Simulation summary

We ran DFT-HSE06 on Cd3 Pb1 S4(010) surface (Cm) (6.3 Å thick) and found that its average nearest-neighbor distance ⟨dNN⟩ is 2.509 Å, its separation of the film's two opposite outermost atomic planes is 5.016 Å and its minimum interatomic distance is 2.448 Å. When H4 Ra4 S1 Te1 (Cmmm) is calculated with DFT-r2SCAN, the calculated bandgap energy is 2.38 eV. We ran DFT-r2SCAN on Rh4 Sn3 Sr2 Zn1 (C222) and found that its N(E) within ~0.4 eV of EF is 0.445 states/eV per atom. We ran r2SCAN+D3(BJ) on Mo1 Se2 Te2 Ti1 (C2/m) and found that its N(E) within ~0.4 eV of EF is 0.629 states/eV per atom. We ran DFT-HSE06 on Sn substituting for In (site 2 of 5) in In5AlAs4Sb2 (P3m1) (1 in 15) and found that its calculated energy gap between occupied and unoccupied states is 0.000 eV. When substitutional Re (Re(Ta)) in body-centered cubic Ta (1/32 substitution) is calculated with r2SCAN+SOC (remark: doubtful: it includes the strain energy of another functional's geometry), the ΔE_sub is -1.11 eV. We ran DFT (LDA) on Ba1 F1 Se2 Y1 (P4/mmm) and found that its calculated largest spacing between adjacent energy levels near the Fermi level is 1.423 eV and its calculated energy gap between occupied and unoccupied states is 1.423 eV. When Hf1 Nb2 Si2 Zr1(100) surface (I4mm) (5.7 Å thick) is calculated with PET-OMAD-S (machine-learned potential), the γ_surf is 2.36 J/m^2. We ran DFT-PBEsol on Ni1 Pd3 Sb8 (R-3) and found that its calculated bandgap energy is 0.00 eV. When Ga substituting for Si (Ga(Si)) in Ge2 Si1 Sr5 (I4/mcm) (1/4 substitution) is calculated with DFT-HSE06, the N(E) within ~0.4 eV of EF is 0.482 states/eV per atom. We ran DFT-PBEsol on Ta2VFe (P4/mmm) and found that its min. optical phonon freq. at Γ (imag. as negative) is 106.7 cm⁻¹. When neutral antisite Sn on the Ge sublattice (Sn(Ge)) (site 5 of 6) in ordered Sn0.4375Ge0.375Si0.1875 (P3m1) (supercell of 48 atoms) is calculated with DFT-r2SCAN, the average outward relaxation of the first-neighbor shell around the defect is 0.139 Å and the maximum displacement of a host atom from its unrelaxed position is 0.162 Å. We ran DFT (LDA) on Rh1 Sb1 V1(110) surface (F-43m) (6.4 Å thick) (remark: doubtful: it includes the strain energy of another functional's geometry) and found that its γ_surf is 1.66 J/m^2. We ran DFT-r2SCAN on C3 Ti2 V2(001) surface (C2/m) (4.9 Å thick) (remark: doubtful: a missing or small moment may come from starting with too little spin, or none) and found that its N(E) within ~0.2 eV of EF is 0.818 states/eV per atom. When a neutral As-site vacancy (V(As)) (next to 1 Al and 3 In) in Al2 As3 In6 P5 (P1) (32-atom supercell, elemental reference states) is calculated with DFT-HSE06 (remark: doubtful: it includes the strain energy of another functional's geometry), the formation energy is 3.35 eV. We ran DFT-PBEsol on the (010) surface of AgGaS2 (Pna21) (7.9 Å film) and found that its γ_surf is 0.39 J/m^2. When Fe substituting for Si (Fe(Si)) in chalcopyrite CdSiAs2 (I-42d) (x_Fe = 25%) is calculated with DFT-r2SCAN, the cell parameter a is 5.894 Å, the lattice constant c is 11.08 Å, the average distance from the dopant site to its 4 nearest neighbors is 2.380 Å and the lattice volume change on a per-atom basis is 0.480 %. When Al2 Ga4 N3 P3 (R3) is calculated with DFT-HSE06, the calculated energy gap between occupied and unoccupied states is 0.023 eV. We ran r2SCAN+rVV10 on Cd1 K4 Mg1 Sn2(11-20) surface (P-6m2) (13.0 Å thick) (remark: doubtful: it includes the strain energy of another functional's geometry) and found that its γ_surf is 0.44 J/m^2. We ran DFT-r2SCAN on In3 Mg2 Pd2(100) surface (C2/m) (4.6 Å thick) and found that its γ_surf is 0.96 J/m^2. We ran evGW0@r2SCAN on Ru substituting for Sn in Cu2ZnSnS4 (I-42m) (1 in 4) and found that its calculated largest spacing between adjacent energy levels near the Fermi level is 0.490 eV and its calculated energy gap between occupied and unoccupied states is 0.490 eV. When a neutral Ti-site vacancy (V(Ti)) (site 2 of 2) in Mo2 Nb1 S10 Ti2 (Cm) (30-atom supercell, elemental reference states) is calculated with vdW-DF-cx (remark: doubtful: it includes the strain energy of another functional's geometry), the formation energy is 5.88 eV. We ran DFT-PBEsol on Hf1 Mo2 N3(10-10) surface (P6_322) (8.7 Å thick) and found that its γ_surf is 2.59 J/m^2. We ran SOGGA11 on NiAs-type ScTe and found that its N(E) within ~0.4 eV of EF is 0.799 states/eV per atom.